First-principles data

| compound | functional | areal energy density of the interface [J m⁻²] |
|---|---|---|
| In on top of AlN(10-10) | r2SCAN | 1.88 |
| Y on O-terminated diamond(111) | r2SCAN | -6.74 |
| GdSi2 on top of AlN(0001) | r2SCAN | 1.16 |
| Os on top of AlGaSb2(001) | r2SCAN | 1.42 |
| LaSn3 on top of AlN(10-10) | r2SCAN | 1.27 |
| Pt on top of 3C-SiC(001) | r2SCAN | -0.36 |
| LaC2 on Si(110) | r2SCAN | 0.71 |
| NbB2 on top of AlGaN2(0001) | r2SCAN | 0.33 |
| TaNi2Ga on AlP(001) | r2SCAN | 1.10 |
| C49-TiSi2 on Si(110), with segregated La | r2SCAN | 0.83 |
| In on top of BP(110) | r2SCAN | 1.37 |
| ErSb on top of 4H-SiC(0001) | r2SCAN | 1.71 |
| Ta2B on top of Si(001) | r2SCAN | 1.01 |
| TaPt2 on top of ZnO(000-1) | r2SCAN | 1.12 |
| Ta on GaN(0001) | r2SCAN | -0.38 |
| ErAu2 on top of α-Ga2O3(0001) | r2SCAN | -3.32 |